DFT results

* fcc Al(111)/TiN(001)/fcc Al(111) junction with 4 atomic layers of rock-salt TiN, listed from the bottom up, matched at 12:10:12 surface cells, strained by up to 3.7%, close-packed rows parallel, the two leads aligned: DFT (r2SCAN) (remark: an idealized interface) net Bader charge per area of the lower Al 4.5 e/nm², net Bader charge per area of the TiN -9.0 e/nm², net Bader charge per area of the upper Al 4.5 e/nm²